non-crystalline HfO2 with 6.7 surface OH groups per square nanometer, reaction Hf(OiPr)4 → Hf(OiPr)3* + OiPr* (Hf(OiPr)4 = tetraisopropoxohafnium), 2.39 nm² periodic slab model; ωB97M-V//r2SCAN+rVV10 (remark: r2SCAN+rVV10 missed its lab check on barriers; one patch of a glass that a learned potential made; other bonds change too; the saddle may be that of another motion); activation barrier (from the adsorbed state) 1.57 eV; transition-state energy (relative to the separated reactants) -2.03 eV
clean (100)-oriented TiN surface, Mo(CO)6 adsorbed on a full inhibitor layer of hexafluoroacetylacetone (enol) (bound by Hhfac → C5HO2F6* + ½ H2; 2.8 per nm²), surface cell area 1.78 nm², p = 10 Pa; transition-state theory on rev-vdW-DF2//r2SCAN+rVV10 (remark: not checked against measurements; its electronic state is in doubt; with estimated vibrations); log10 of the equilibrium fractional coverage by the intact molecule, ignoring reactions (250 °C) -10.2